Computed values

Task: estimate the r2SCAN result for a (112̄0)-oriented hexagonal RbZnP surface (space group P6̄m2, hexagonal) (t_film = 10.1 Å).
Answer: surface energy 0.5 J/m2

Q: What does r2SCAN give for orthorhombic Ba₂SrO₃ (space group Fddd, orthorhombic)?
A: The lattice parameter a is 7.670 angstrom, the unit-cell parameter b is 10.83 angstrom and the unit-cell edge length c is 22.97 angstrom.

Task: estimate the PBEsol result for the (110) surface of CsVS3 (space group P-1) (9.9 Å film).
Answer: conduction band minimum below the vacuum level 3.8 eV

Task: estimate the PBEsol result for a (100)-oriented orthorhombic BaZn₂Al₅ surface (space group Immm, orthorhombic) (t_film = 6.3 Å).
Answer: work function 3.9 eV

Q: What does AM05 give for a neutral Zr vacancy in tetragonal Zr₂NiAl₈ (space group P4/mmm, tetragonal) (33-atom cell, chemical potentials of the pure elements) (remark: doubtful: it includes the strain energy of another functional's geometry)?
A: The ΔE_f is 2.2 eV.

Q: What does PBEsol give for V substituting for Si (site 1 of 3) in GeSi5C5Sn (space group P3) (1 in 15)?
A: The cell spin magnetic moment is 1 μ_B and the maximum site-projected spin moment is 0.759 μ_B.

Task: estimate the PET-OMat-S (machine-learned potential) result for cubic Mn₂ZnGa (space group Fm3̄m, cubic) (remark: without LO-TO splitting).
Answer: highest optical phonon frequency at Γ 237 cm-1

Q: What does r2SCAN+SOC give for a (010)-oriented monoclinic Pd₅Au surface (space group C2/m, monoclinic) (t_film = 16.6 Å)?
A: The work function is 4.8 eV.

Q: What does r2SCAN give for monoclinic CaIrO₄ (space group P2₁/c, monoclinic)?
A: The enthalpy of formation is -1.6 eV/atom.

Q: What does r2SCAN give for trigonal Sb₄Te₃SeBr₄ (space group P3m1, trigonal)?
A: The effective mass of electrons is 0.23 m₀.

Task: estimate the Hartree-Fock result for monoclinic La₂S₃ (space group C2/m, monoclinic).
Answer: calculated maximum bandgap in the neighbourhood of the Fermi energy 9.248 eV and calculated ε(lowest unoccupied) − ε(highest occupied) 9.248 eV
Measurements on La2S3 (phase not stated) find a band gap of 2.91 eV.

Task: estimate the r2SCAN+D3(BJ) result for VSn3S6Se2 (space group P2/m).
Answer: DOS within ~0.4 eV of E_F 0.256 states/eV per atom, degree of spin polarisation around E_F 63.38 % and maximum site-projected spin moment 1.230 μ_B

Task: estimate the HSE06 result for a (100)-oriented monoclinic CaAlSiN₃ surface (space group P2₁, monoclinic) (t_film = 9.8 Å).
Answer: surface energy 1.6 J/m2

Task: estimate the vdW-DF2 result for a (101̄0)-oriented hexagonal Mn₃Ni surface (space group P6₃/mmc, hexagonal) (t_film = 4.3 Å).
Answer: DOS within ~0.2 eV of E_F 1.240 states/eV per atom

Q: What does HSE06 give for orthorhombic Zr₅Si₂As (space group Fmmm, orthorhombic)?
A: The DOS within ~0.4 eV of E_F is 0.643 states/eV per atom.

Task: estimate the HSEsol result for a (100)-oriented tetragonal KLiZnTe₂ surface (space group I4̄m2, tetragonal) (t_film = 13.0 Å).
Answer: calculated band-gap energy 2.1 eV